Density: theory against experiment

MoAlB (Cmcm). Calculations give 6.02 g/cm³ with PBE. Measurements give 6.373 g/cm³.

NiAs-type FeS. Calculations give 4.87 g/cm³ with r2SCAN and 4.93 g/cm³ with r2SCAN+rVV10. In the lab it is 4.7 g/cm³ (hexagonal, 300 K) and 4.83 g/cm³ (troilite, 301 K, X-ray density).

alpha-LiN3. Calculations give 1.78 g/cm³ with PBE, 1.85 g/cm³ with r2SCAN and 1.84 g/cm³ with HSE06. Measurements give 1.83 g/cm³ (monoclinic), 1.84 g/cm³ (monoclinic) and 1.8 g/cm³.

hexagonal Bi2Ge2Te5. Calculations give 7.08 g/cm³ with r2SCAN+D4, 7.09 g/cm³ with rev-vdW-DF2, 7.3 g/cm³ with vdW-DF-cx, 7.126 g/cm³ with r2SCAN+rVV10 and 7.1 g/cm³ with vdW-DF3-opt2. Measurements give 7.28 g/cm³ (trigonal, 87 K, from X-ray cell), 7.17 g/cm³ (trigonal, 293 K, from X-ray cell) and 7.244 g/cm³ (trigonal, from X-ray cell).